First-principles data

LAK on r2SCAN geometries gives an O atom (bonded to 2 In, 1 Ga and 1 Zn; 2.80 Å from the defect) at an O vacancy with one H 2.2 Å away (charge -1; as H on metal; the missing O was bonded to 1 In and 2 Ga; the metals nearest to the vacant site are Ga at 1.0 Å, Ga at 1.8 Å, In at 2.7 Å, In at 3.0 Å and Zn at 3.4 Å) in amorphous mixed oxide of indium, gallium and zinc in the atomic proportions 2:1:1 (remark: such values missed their lab check; a learned potential made the glass; metals trap two of the electrons, and in HSE06 such forms are almost never as stable as charge +1; the sign means little, as η is near 1) a ¹⁷O NMR quadrupolar coupling parameter C_Q of -3.23 MHz. HSE06 gives Pd at the Hf position (Pd_Hf) in HZO in Cmmm, #65 (with the pure elements as reservoirs) (remark: a hybrid suits this metal reservoir poorly; not checked against measurements) a defect formation energy of the -4 charge state for EF at the valence band edge of 23.87 eV. r2SCAN predicts that an O atom (bonded to 2 W at 2.19 to 2.20 Å and 2 Hf at 2.23 to 2.25 Å; 2.6 Å from the defect's centre; 1.6 Å into the orthorhombic Hf0.5Zr0.5O2 from the electrode's outer plane that the polarization points away from) at an O vacancy (1.4 Å outside the electrode's outer plane that the polarization points away from) in a stack of W(001)/Hf0.5Zr0.5O2 (orthorhombic)/W(001) + 6.0 O/nm² (remark: one small model of the interface; the stack has a lower, rebuilt form; atoms move off their sites; the defect has rebonded away from its first site) has a topological (Bader) charge of O in the ground state of -1.30 e and a number of extra electrons on the core-ionised atom in bands within approximately 1 eV of the Fermi level of -0.02. r2SCAN+rVV10//rev-vdW-DF2 predicts that the reaction CH3OH* → CH3* + OH* on Rh(111) precovered with 2.5 Me-amd per nm² (1.57 nm² cell, Me-amd: N,N'-dimethylacetamidinate) (remark: the same calculation in rev-vdW-DF2 missed its lab check on clean surfaces' barriers; the barrier may be too high, as the path starts above the reactants' lowest state; the slab's lower magnetic state isn't used) has an energy barrier for the surface reaction from the adsorbed initial state of 1.95 eV, a reverse barrier height, Eb,rev, from products at infinite separation on the surface of 2.33 eV and an apparent activation barrier, referenced to the gas-phase reactant of 1.13 eV. PBE0-D3(BJ)//ωB97X-D3(BJ) predicts that the reactant complex (RC) for the insertion reaction HfI4 + SiF2 → Hf(SiF2I)I3 in the gas phase (singlet) (remark: not checked against measurements) has an enthalpy at 298 K with respect to the infinitely separated reactants of -35.8 kJ mol⁻¹. LAK on r2SCAN geometries predicts that an In atom (neighbours O at 2.09, 2.13, 2.14, 2.21, 2.22 and 2.51 Å; nearest metal Zn at 2.89 Å; 5.32 Å from the defect) at an O vacancy holding one H (charge 0; as H on metal; the missing O was bonded to 2 In and 1 Ga; nearest metals Ga at 1.6 Å, In at 1.7 Å, Ga at 3.3 Å, In at 3.4 Å and Zn at 3.5 Å) in amorphous mixed oxide of indium, gallium and zinc in the atomic proportions 2:1:2 (remark: not checked against measurements; a learned potential made the glass; it may ionize in a larger cell; the isotropic part lacks core polarization; this form is never the stable one in HSE06) has an isotropic hyperfine parameter a for In-115 of 75.0 MHz, a ¹¹⁵In hyperfine coupling tensor principal component (smallest in magnitude) of 73.0 MHz, a ¹¹⁵In A-tensor principal value (middle by absolute value) of 73.0 MHz and a principal ¹¹⁵In hyperfine coupling constant of greatest magnitude of 78.0 MHz. LAK on r2SCAN geometries gives an O atom (bonded to 1 Ga and 3 Zn at 1.84 to 2.07 Å) in amorphous Ga-Zn-O with Ga:Zn = 1:5 (defect-free, quenched sample 4) (remark: such values missed their lab check; a learned potential made the glass) a ¹⁷O NMR quadrupolar coupling parameter C_Q of 2.78 MHz. ωB97M-V/SMD//B3LYP-D4 gives the wet-etch scission of the Si-N bond in the silicon-rich nitride cluster Si(SiH3)2(NH2)-NHSiH3 by OH⁻ (3 further explicit waters, etchant at 1 mol/L, associative path) (remark: this method missed its lab check) a ΔG(separated reactants → reactant complex) at 25 °C of 27.4 kJ mol⁻¹, a G_rel of the 1st TS (forming Si–O bond, 25 °C, zero at separated reactants) of 42.9 kJ mol⁻¹, a Gibbs free energy of the first intermediate (adduct) relative to the separated reactants at 25 °C of 14.8 kJ mol⁻¹, a ΔG of TS2 vs. separated reactants (H transfer, 25 °C) of 37.0 kJ mol⁻¹, a Gibbs energy ΔG of the 2nd intermediate (addition complex) relative to the infinitely separated reactants at 25 °C of 12.8 kJ mol⁻¹ and a G(TS3, Si-O forming) − G(separated reactants) at 25 °C of 54.0 kJ mol⁻¹. PBEsol gives the Mn_Ti substitutional defect at the (113) twin boundary in C54-type TiSi2 (one solute atom per 0.72 nm², with a the shortest axis and c the longest) (remark: not checked against measurements; the fracture surfaces are metastable) a Rice-Wang change in work of separation per solute atom, solute at its most stable site on either fracture surface (negative if embrittling) of 0.47 eV. r2SCAN gives H trapped at a vacancy of Si in tungsten disilicide in I4/mmm, #139 (H next to 1 W and 4 Si) (remark: not checked against measurements) a binding energy of interstitial hydrogen to the vacancy excluding ZPE (positive for attraction) of 1.76 eV and an Eb of interstitial H to the vacancy (with ZPE, Eb > 0 for attraction) of 1.82 eV. ωB97M-V/SMD//B3LYP-D4 gives the reaction of H3PO4 with TaO(OH)2–OTaO(OH)2 (model compound for Ta2O5) that cleaves the Ta–O linkage in aqueous solution (6 further explicit waters, etchant at 1 mol/L, a path on which the metal first binds the new group) (remark: this method missed its lab check; in ωB97M-V/SMD it lies below a neighboring minimum, so is no barrier from that side; includes the metal's uptake of water; the metal may hold too few waters; forms with a further bridge, which can be much lower, were left out) a ΔG of TS2 vs. separated reactants (H transfer, 25 °C) of -117.1 kJ mol⁻¹ and a ΔG‡ for H transfer via TS3 measured from the separated reactants at 25 °C of -92.4 kJ mol⁻¹. CCSD(T)//ωB97X-D3(BJ) gives ion-pair production in the gas phase (e + Mo(C6H6)(CO) → CO⁺ + Mo(C6H6)⁻ + e) (remark: not checked against measurements; some of this molecule's thresholds have a large triples correction) a thermochemical reaction threshold ΔE(0 K) of 15.38 eV. r2SCAN gives the As–vacancy pair (v_C–As_C) in diamond (carbon) (net spin 1 μB at charge 0 and 0 μB at charge -1) (remark: such values missed their lab check) a relaxation energy in charge state 0, from the equilibrium geometry of charge state -1 of 0.04 eV, a dimensionless Huang–Rhys coupling constant S for the defect relaxing in charge state 0 from its charge -1 geometry of 0.41, an effective phonon energy ħΩ in charge state 0, along the 0/-1 configuration coordinate of 101 meV, a relaxation energy in charge state -1, from the equilibrium geometry of charge state 0 of 0.05 eV, a dimensionless Huang–Rhys coupling constant S for the defect relaxing in charge state -1 from its charge 0 geometry of 0.46 and an effective phonon energy ħΩ in charge state -1, along the 0/-1 configuration coordinate of 111 meV. HSE06-D3(BJ)//r2SCAN+rVV10 predicts that the reaction N-H* + BF3 → N-BF2* + HF (first ligand exchange) on β-phase Si3N4(0001) at coverages of 6.0 NH2 nm⁻² and 6.0 NH nm⁻² (1.50 nm² cell) (remark: r2SCAN+rVV10 missed its lab check on barriers; a lower path may exist) has a barrier height ΔE‡ referenced to the adsorbed reactant state of 1.74 eV, a TS energy relative to isolated reactants of 0.29 eV and a reverse activation energy relative to the adsorbed products of 0.56 eV. r2SCAN+rVV10 predicts that the etch step *ZrBr + HBr(g) → *ZrBr-Br + H (on 1 O), where Br is shared with Zr (HBr splitting its H-Br bond; once the site has reacted with 1 HBr) on clean (-111) facet of m-ZrO2 (1.33 nm² cell) (remark: not checked against measurements) has an adsorption energy of the unreacted molecule (negative = exothermic) of -0.73 eV. HSE06 ΔSCF on r2SCAN geometries gives the nearest metal to an H on metal at an O vacancy holding two H (charge 0) in amorphous In-Ga-O with In:Ga = 3:1 (remark: not checked against measurements; a learned potential made the glass) an In 3d ⟨ΔEb⟩ over 7 In sites (zero at the mean In binding energy of the film without defects) of -0.12 eV, a lowest In 3d binding energy shift among 7 In sites with respect to the In average in the defect-free film of -0.39 eV, an In 3d core-level shift (CLS) from the mean In 3d BE of the defect-free film, maximum across the 7 sites that are In of 0.16 eV and a site-to-site variation (1σ) in the In 3d core-level shift across the 7 sites where the atom in question is In of 0.25 eV. HSE06 on r2SCAN geometries gives an O atom (bonded to 1 Ga and 2 Zn; 3.72 Å from the defect) at interstitial H (charge -1; as H on metal; nearest metals Ga at 1.6 Å, Zn at 2.9 Å, Zn at 3.1 Å, Ga at 3.2 Å and Zn at 3.4 Å) in amorphous Ga-Zn oxide (Ga:Zn = 1:2) (remark: such values missed their lab check; a learned potential made the glass; usually not the lowest form at this charge; the sign means little, as η is near 1) a ¹⁷O NMR quadrupolar coupling parameter C_Q of 5.26 MHz. HSE06 predicts that As at the Si position neighboring Al at the Si position (As_Si–Al_Si) in 4H-silicon carbide (in its lowest form at each charge) (remark: not checked against measurements) has a relaxation volume in charge state 0 of 5.4 Å³, a slope of the defect formation energy versus biaxial strain in the (001) plane (tensile positive) for charge state 0 of -141 meV/%, a strain sensitivity of the defect formation energy under [100] uniaxial tensile stress, signed minimum over orientations (q = 0) of -57 meV/% and a highest slope of formation energy vs. tensile strain among defect orientations, uniaxial stress along [100], charge 0 of -55 meV/%. HSE06 gives Zr at the Al position neighboring La at the Al position (Zr_Al–La_Al) in α-aluminum oxide (charge -1, spin 1, about C1 symmetry, nucleus: O with 2 Al at 1.72 to 1.80 Å, 1 Zr at 2.13 Å and 1 La at 2.16 Å, 2.13 Å from the atom with the most spin) a Fermi contact hyperfine coupling a_iso of ¹⁷O of 2.86 MHz, a ¹⁷O anisotropic hfi parameter (A∥ − a)/2 of 1.27 MHz, an electric quadrupole interaction constant eQV_zz/h of O-17 of 3.12 MHz, an asymmetry parameter of the electric-field-gradient (EFG) tensor of 0.82, a spin density integrated over the atom's Voronoi cell of 0.079 electrons and a local s-channel spin population (PAW-sphere projection) of -0.001 electrons. PBEsol on r2SCAN geometries gives Ir on Co's site in CoSi2 in Fm-3m (rich limits set by the pure elements or spontaneous vacancies, ignoring other compounds) (remark: not checked against measurements) an Ir impurity formation energy in the Co-rich limit, referenced to bulk Ir of 0.28 eV and an Ir impurity formation energy in the Si-rich limit, referenced to bulk Ir of -1.45 eV. r2SCAN-D4/SMD//B3LYP-D4 gives the reaction SiH2(SiH3)-SiH3 + HF2⁻ (Si-Si cleavage, aqueous, Si cluster model) (2 further explicit waters, etchant at 1 mol/L, associative path) (remark: this method missed its lab check) a ΔG(separated reactants → reactant complex) at 25 °C of 28.5 kJ mol⁻¹, a G_rel of the 1st TS (forming Si–F bond, 25 °C, zero at separated reactants) of 69.9 kJ mol⁻¹, a Gibbs free energy of the first intermediate (adduct) relative to the separated reactants at 25 °C of 64.0 kJ mol⁻¹, a G_rel of intermediate 2 after bond scission and attachment of a new group to the center (25 °C, reference: separated reactants) of 97.8 kJ mol⁻¹, a Gibbs free energy of the third transition state (Si–O bond formation with 2 H transfers) relative to the separated reactants at 25 °C of 97.7 kJ mol⁻¹ and a Gibbs energy ΔG of the post-reactive complex relative to the reactants at infinite separation (25 °C) of -53.6 kJ mol⁻¹. r2SCAN+rVV10//rev-vdW-DF2 predicts that (CH3)2NNH2 adsorbed on Ir(111) precovered with 7.8 CO per nm² (1.03 nm² cell) (remark: the same calculation in rev-vdW-DF2 missed its lab check on clean surfaces; the layer rearranges into a higher form than its reference, and a lower one may exist) has an adsorption energy ΔE_ads (exothermic negative) of -1.57 eV and a weakening of adsorption relative to the clean surface (positive if weaker) of 0.62 eV. HSE06 predicts that a substitutional Se atom neighboring a substitutional Pt atom (Se_Si–Pt_Si) in diamond cubic silicon in Fd-3m, #227 (charge 0, spin 1, about C3v symmetry, nucleus: Si with 4 Si at 2.36 Å, 3.81 Å from the atom with the most spin, mean of 6 alike) (remark: the ground state is unsure; sensitive to the k-mesh) has a spin density integrated over the atom's Voronoi cell of 0.048 electrons, a local s-channel spin population (PAW-sphere projection) of 0.005 electrons, a local p-channel spin population (PAW-sphere projection) of 0.009 electrons and a d contribution to the site's PAW-sphere spin magnetisation of 0.004 electrons. rev-vdW-DF2 predicts that adsorbed TaI5 on the Al-terminated (110) surface of Al3Ta at a preadsorbed Al coverage of 17.2 atoms nm⁻² (1.4 nm² cell) (remark: the surface itself rearranges) has a net Bader charge of the adsorbate of -1.66 e, a change in surface work function after adsorption of 0.63 eV and a maximum harmonic vibrational wavenumber of the adsorbate of 168 cm⁻¹.